{"compound": "IGZO", "space_group": "#160", "system": "antimony replacing zinc, 1 in every 4 substituted", "method": "PBE", "remark": "doubtful", "energy of substitution [eV]": 2.50}
{"compound": "Ga2NP", "space_group": "#156", "system": "germanium replacing phosphorus, 1 in every 9 substituted", "method": "PW91", "remark": "doubtful: it includes the strain energy of another functional's geometry", "energy of substitution [eV]": 1.56}
{"compound": "InAlPSb", "space_group": "R3m", "system": "Te substituting for Sb, 1 in 7", "method": "PBEsol", "remark": "doubtful: it includes the strain energy of another functional's geometry", "energy of substitution [eV]": -0.15}
{"compound": "Ge7Sn", "space_group": "P3m1", "system": "As substituting for Ge (site 6 of 7), 1 in 28", "method": "MACE-MPA-0 (machine-learned potential)", "energy of substitution [eV]": 0.07}
{"compound": "GeSiS4", "space_group": "#82", "system": "boron replacing germanium, 1 in every 5 substituted", "method": "MACE-MPA-0 (machine-learned potential)", "energy of substitution [eV]": 0.63}
{"compound": "Zr4RuPt3Si4 (zirconium ruthenium platinum silicide)", "space_group": "#6", "system": "arsenic replacing silicon (site 2 of 4), 1 in every 8 substituted", "method": "PBE", "energy of substitution [eV]": 0.36}
{"compound": "W3S5Se", "space_group": "Cm", "system": "Mo substituting for W (next to 5 S and 1 Se), 1 in 9", "method": "optB88-vdW", "energy of substitution [eV]": -0.19}
{"compound": "platinum(II) sulfide", "space_group": "#131", "system": "chlorine replacing sulfur, -0.75% (001) epitaxial strain, dopant fraction 1/16", "method": "SevenNet-0 (machine-learned potential)", "energy of substitution [eV]": 0.93}